Compound & Space group & Case & Theory & Remark & Result & measured \\
\hline
Fe7Ru & P-6m2, No. 187 & at 16 GPa & PBEsol & - & near-Fermi-level density of states (DOS, window half-width ≈ 0.2 eV) 1.034 states/eV per atom & - \\
Ga3Al3As5Sb & P3m1, No. 156 & +2% biaxial strain in the (0001) plane, other dimensions held & PBEsol & - & frequency of the lowest Γ-point optical mode (negative values denote imaginary frequencies) 37.37 cm⁻¹ & - \\
MnP-type PdSi & Pnma & - & AM05 & - & near-Fermi-level density of states (DOS, window half-width ≈ 0.4 eV) 0.279 states/eV per atom & - \\
MgHfTa2O8 & C2, No. 5 & -0.5% uniaxial strain along [001] & SevenNet-l3i5 (machine-learned potential) & - & strain energy 0.237 meV per atom; applied uniaxial stress (σ > 0 for tension) -1.340 GPa & - \\
TaSbO5 & I4mm, No. 107 & - & SevenNet-0 (machine-learned potential) & - & frequency of the lowest Γ-point optical mode (negative values denote imaginary frequencies) -127.5 cm⁻¹ & - \\
RbAgCuBr4 & P42/mmc & +2% biaxial strain in the (100) plane & RPBE & - & volume 38.3 A^3/atom & - \\
CdZn5O6 & P-4m2, No. 115 & - & SevenNet-l3i5 (machine-learned potential) & - & volume 13.1 A^3/atom & - \\
Ba3Y2O5F2 & I4/mmm, No. 139 & - & PBE0 & - & theoretical bandgap 6.05 eV & - \\
WTaS2Se2 & P-6m2, No. 187 & - & PBE+D3(BJ) & - & mass per unit volume 8.425 g/cm^3; mean distance to the closest neighbouring atom 2.501 Å; cell length a 3.291 Å; length of lattice vector c 12.33 Å; average of the 6 shortest interatomic distances from the Ta site 2.464 Å & - \\
HfNbAlC & P-3m1, No. 164 & +1.5% uniaxial strain along [0001] & r2SCAN & - & near-Fermi-level density of states (DOS, window half-width ≈ 0.2 eV) 0.325 states/eV per atom; strain energy 2.671 meV per atom; applied uniaxial stress (σ > 0 for tension) 3.671 GPa & - \\
Cd2Ta2O7 & Fd-3m, No. 227 & - & PBEsol & - & cell length a 10.39 Å; mass per unit volume 8.266 g/cm^3; mean distance to the closest neighbouring atom 2.046 Å; shortest Cd–X distance (X in the first shell) 2.250 Å; longest center-to-vertex distance in the Cd coordination polyhedron 2.250 Å & a = 10.376 Å (cubic, romeite type) \\
MnCr2CoB2 & Cm & - & PET-OMat-S (machine-learned potential) & without LO-TO splitting & highest-frequency Γ mode without LO–TO splitting 603 cm⁻¹ & - \\
YLuSi2O7 & C2, No. 5 & +1.6% uniaxial strain along [001] & r2SCAN & - & cell length a 6.803 Å; b-axis length 8.854 Å; length of lattice vector c 4.808 Å; mass per unit volume 5.063 g/cm^3; mean distance to the closest neighbouring atom 1.739 Å; shortest Y–X distance (X in the first shell) 2.237 Å & - \\
MoVS4 & P-6m2, No. 187 & +1% biaxial strain in the (0001) plane, other dimensions held & r2SCAN & - & near-Fermi-level density of states (DOS, window half-width ≈ 0.2 eV) 0.133 states/eV per atom; spin polarization P close to the Fermi level -55.58 %; maximum site-projected spin moment 0.994 Bohr magnetons & - \\
NiClI & - & 2D sheet, +2.4% biaxial strain in its plane & LDA+U & doubtful & EA 4.53 eV & - \\
TiSi7C8 & P3m1, No. 156 & - & LDA & - & theoretical bandgap 0.95 eV & - \\